## HfCp2Cl2 adsorbed on bare Cu2O(111), non-dissociative adsorption, θ = 0.81 nm⁻²
r²SCAN+rVV10 results
remark: partly dissociated, with a bond stretched by over 18%
Bader net charge on the adsorbed molecule or its fragments: 0.10 e
vacuum level shift ΔE_vac due to adsorption: -1.03 eV

## Si-precovered (15.4 adatoms/nm²) mixed Co/Si termination of CoSi(100) with one H adatom added, slab cell with a surface area of 1.17 nm²
rev-vdW-DF2 results
remark: the surface itself rearranges; the layer rearranges into a higher form than its reference, and a lower one may exist
net adsorbate charge (Bader partitioning of the electron density): -0.62 e
work function change upon adsorption, ΔΦ: -0.02 eV
highest adsorbate normal-mode frequency (harmonic approximation): 2037 cm-1

## Ta(NMe2)5 adsorbed on bare Si(100), with buckled dimers (p(2×2)), non-dissociative adsorption, θ = 0.85 nm⁻²
r²SCAN+rVV10 results
remark: partly dissociated, with a bond stretched by over 18%; at best metastable, as a reacted form is lower in r2SCAN+rVV10
Bader net charge on the adsorbed molecule or its fragments: -0.21 e
vacuum level shift ΔE_vac due to adsorption: -2.88 eV

## Ru(Me-amd)(CO)2 adsorbed on Ru(10-15), Me-amd: N,N'-dimethylacetamidinate
rev-vdW-DF2 results
net adsorbate charge (Bader partitioning of the electron density): -0.95 e
work function change upon adsorption at one adsorbate per 1.69 nm²: -0.50 eV
highest adsorbate normal-mode frequency (harmonic approximation): 3060 cm-1